DFT results

When the (101) facet of Ruddlesden-Popper dicalcium manganate in No. 142 (O-terminated, with CaO and Mn beneath) is calculated with r2SCAN+U, the outward relaxation of surface O atoms relative to the slab center is -0.04 Å.
We ran r2SCAN+rVV10 on the (310) surface of SbS2 in C2/m (ending in S over Sb) and found that its outward relaxation of surface S atoms relative to the slab center is 0.10 Å.
We ran DFT-r2SCAN on the (101̄0) facet of IrAgSbO₆ in No. 163 (terminated by Sb (out of IrSb), with a half-occupied layer of O, a half-occupied layer of O, Ir (out of IrSb) and Ag₂O₄ beneath) and found that its outward relaxation of surface Sb atoms relative to the slab center is -0.12 Å.
When the (100) surface of FePS in P21/c (ending in S over Fe) is calculated with DFT-r2SCAN, the outward relaxation of surface S atoms relative to the slab center is -0.10 Å.